DFT results

According to r2SCAN, a lead substitutional on tin (site 1 of 3) in Ca₂IrPd₃Sn₄ (P4̄m2, tetragonal) (1 of 16 replaced) has a unit-cell edge length a of 4.409 Å, a cell parameter along the c axis of 11.32 Å, an average bond length at the dopant site (4 nearest neighbors) of 2.809 Å and a relative change in volume per atom of 0.690 %.
According to PBEsol, Zr substituting for Y in YCoGe (P4/nmm) (1 in 8) has a unit-cell edge length a of 3.961 Å, a cell parameter along the c axis of 6.576 Å, an average bond length at the dopant site (10 nearest neighbors) of 2.892 Å and a relative change in volume per atom of -1.617 %.